Simulation summary

r2SCAN gives Na5IrO6 [C2/m] a density of states at the Fermi level with spin-orbit coupling of 0.30 per eV per atom.
r2SCAN predicts that SrGe3S4 [Pm, monoclinic] has a single-axis rms displacement u_rms (Sr, 0 K) of 0.044 Å, a single-axis rms displacement u_rms (Ge, 0 K) of 0.048 Å and a single-axis rms displacement u_rms (S, 0 K) of 0.056 Å.
r2SCAN predicts that TaRhAuZn [P4mm] has an EFG Vzz (Ta) of 7.28 ×10²¹ V/m², a magnitude of the Ta quadrupole coupling constant of 558 MHz and a highest NQR transition frequency for Ta of 120 MHz.
HSE06 predicts that the Gd 3d5/2 core level of GdZrF7 [P21, monoclinic] has a BE relative to the VBM of 1178.74 eV.
r2SCAN predicts that orthorhombic zinc silicon nitride (remark: signs depend on the cell's orientation) has a Pockels coefficient r23 of -0.04 pm/V, a Pockels coefficient r33 of -0.03 pm/V and a Pockels coefficient r51 of 0.00 pm/V.
r2SCAN predicts that VNi4Ga3 [P4/mmm] has a Néel transition temperature of 140 K and a bandwidth of spin-wave excitations of 115 meV.
r2SCAN gives the 193Ir Mössbauer effect in Sc3IrIn2 [Cmmm, orthorhombic] a nuclear quadrupole splitting of Ir of -1.13 mm/s, an EFG Vzz (Ir) of -7.34 ×10²¹ V/m² and an asymmetry parameter of the electric field gradient at Ir of 0.05.
HSE06 predicts that BaTi4Se8 [R-3m, rhombohedral] has a largest unsigned sphere-projected magnetic moment among titanium sites of 0.80 Bohr magnetons.
r2SCAN+rVV10 gives CsHg2AlS4 [I222, orthorhombic] a magnitude of the Hg quadrupole coupling constant of 643 MHz and a highest NQR transition frequency for Hg of 322 MHz.
r2SCAN + spin-orbit coupling gives YHf2Fe9 [R-3m, rhombohedral] a MAE/V of -0.17 MJ/m³ and a magnetocrystalline anisotropy (MCA) of -0.021 meV per magnetic atom.
r2SCAN predicts that ferroelectric RDP [Fdd2, orthorhombic] has a single-axis rms displacement u_rms (Rb, 298 K) of 0.147 Å, a single-axis rms displacement u_rms (H, 298 K) of 0.168 Å, a single-axis rms displacement u_rms (P, 298 K) of 0.120 Å and a single-axis rms displacement u_rms (O, 298 K) of 0.143 Å.
r2SCAN predicts that VFeSb [P-3m1, trigonal] has a product of resistivity and electron mean free path along the least favourable axis of 38.1 ×10⁻¹⁶ Ω m² and a transport spin polarisation of -56 %.
r2SCAN+rVV10 with HSE06 band edges gives a film of trigonal SiO2(10-10) on hexagonal BaNiO3(10-10) a valence band offset Ev(SiO2) − Ev(BaNiO3) of -1.30 eV and a conduction band offset Ec(SiO2) − Ec(BaNiO3) of 3.40 eV.
r2SCAN + spin-orbit coupling gives WMo3S8 [P-6m2, hexagonal] (remark: The undoped crystal's own electrons and holes change the coefficient by 10 μV/K or more up to 10¹⁸ per cm³ at 900 K, and the second set's often at heavier doping and lower temperature too. Those values hang on the gap, and on giving electrons and holes the same relaxation time. r2SCAN usually makes a gap too narrow) an intrinsic Scc(600 K) of -270 μV K⁻¹.
r2SCAN + spin-orbit coupling predicts that Na2LiRhO4 [P2/m, monoclinic] has a MAE/V of 0.15 MJ/m³ and a magnetocrystalline anisotropy (MCA) of 0.077 meV per magnetic atom.
r2SCAN gives the 193Ir Mössbauer spectrum of Na2PtIr2Se6 [C2/m] a nuclear quadrupole splitting of Ir of 1.61 mm/s, an EFG Vzz (Ir) of 10.3 ×10²¹ V/m² and an asymmetry parameter of the electric field gradient at Ir of 0.24.
r2SCAN+rVV10 gives the 197Au Mössbauer effect in Y6Rh2AuTe3 [C2/m, monoclinic] a nuclear quadrupole splitting of Au of 1.59 mm/s, an EFG Vzz (Au) of 15.0 ×10²¹ V/m² and an asymmetry parameter of the electric field gradient at Au of 0.03.
r2SCAN predicts that the 193Ir Mössbauer effect in Ti3IrCu2 [Cmmm, orthorhombic] has a nuclear quadrupole splitting of Ir of -1.64 mm/s, an EFG Vzz (Ir) of -9.66 ×10²¹ V/m² and an asymmetry parameter of the electric field gradient at Ir of 0.80.
r2SCAN gives SrIrAs2 [Cmcm] a magnitude of the Ir quadrupole coupling constant of 219 MHz and a highest NQR transition frequency for Ir of 114 MHz.
r2SCAN+rVV10 predicts that the 197Au Mössbauer effect in AuRuTe4 [P2/m, monoclinic] has a nuclear quadrupole splitting of Au of 3.06 mm/s, an EFG Vzz (Au) of 27.7 ×10²¹ V/m² and an asymmetry parameter of the electric field gradient at Au of 0.49.
r2SCAN predicts that Zr6IrPt [I4/mmm, tetragonal] has an EFG Vzz (Ir) of -20.0 ×10²¹ V/m², an asymmetry parameter of the electric field gradient at Ir of 0.00, a magnitude of the Ir quadrupole coupling constant of 394 MHz, a highest NQR transition frequency for Ir of 197 MHz, an EFG Vzz (Pt) of -18.2 ×10²¹ V/m² and an asymmetry parameter of the electric field gradient at Pt of 0.00.
HSE06 gives Li3PbMnO6 [P1] a computed bandgap of 1.4 eV.
r2SCAN + spin-orbit coupling gives electrons in Ag4P2S7 [C2/c] a thermoelectric power (TEP) at 600 K with doping of 1e+21 per cubic centimetre of -75 μV K⁻¹.
r2SCAN + spin-orbit coupling gives V2RhIr3 [Cmmm] an orbital moment per Rh atom (M ∥ c) of 0.014 Bohr magnetons.